Computed values

## ZrTiSiGe in Pmmm
PET-OMAD-S (machine-learned potential) results
remark: without LO-TO splitting
top optical phonon: 307 cm⁻¹

## monoclinic ZrO2
PBEsol results
remark: without LO-TO splitting
top optical phonon: 738 cm⁻¹
experimental value: highest zone-centre phonon 757 cm⁻¹ (monoclinic, highest Raman-active mode, Raman spectroscopy)

## MgCd3Zn2S6 in P3m1
PET-MAD-S 1.6 (machine-learned potential) results
remark: without LO-TO splitting
top optical phonon: 400 cm⁻¹

## ScTaO4 in P-4m2
SevenNet-l3i5+D3(BJ) (machine-learned potential) results
remark: without LO-TO splitting
top optical phonon: 687 cm⁻¹